Computed values

Task: estimate the r²SCAN+D3(BJ) result for Br1 Sb1 Te1 in P3m1 (remark: doubtful).
Answer: harmonic average of the effective mass of holes over crystal directions 0.700 m_0

Q: What does HSE12s give for the (001) surface of YRu4P2 in P42/mnm (7.5 Å film)?
A: The vacuum work function is 4.22 eV.

Q: What does vdW-DF give for a (110) slab of La2 Ni1 Y1 in P4mm (4.9 Å thick film) (remark: doubtful)?
A: The near-Fermi-level density of states (DOS, window half-width ≈ 0.2 eV) is 1.087 states/eV per atom.

Task: estimate the HSE06 result for a (100) slab of B2 Ba1 Co2 in I4/mmm (12.6 Å thick film) (remark: doubtful: it includes the strain energy of another functional's geometry).
Answer: γ$_{surf}$ 1.85 J m⁻²